Calculated properties

When the reaction O-ZnEt* + O3 → O-Zn(CH2CH2-OOOH)* (oxidant's insertion; following O-H* + ZnEt2 → O-ZnEt* + C2H6; the grafted Zn is bonded to one O and one OH of the surface) on hydroxylated wurtzite ZnO(0001) with 5.6 bridging OH/nm² (1.08 nm² cell) is calculated with r²SCAN+rVV10 (remark: the polar slab has an unscreened field), the length of the new C-O bond in the product is 1.46 Å and the length of the new H-O bond in the product is 0.97 Å.

We ran r²SCAN+rVV10 on the reaction O-Zr(C5H5)(NMe2)2* + O3 → O-Zr(NMe2)2(C5H5O3)* (oxidant's insertion; following O-H* + ZrCp(NMe2)3 → O-Zr(C5H5)(NMe2)2* + HNMe2; the grafted Zr is bonded to two O of the surface) on hydroxylated monoclinic ZrO$_{2}$($\bar{1}$11) with 4.5 bridging OH/nm² (1.33 nm² cell) and found that its length of the new C-O bond in the product (shorter of two) is 1.44 Å and its length of the new C-O bond in the product (longer of two) is 1.44 Å.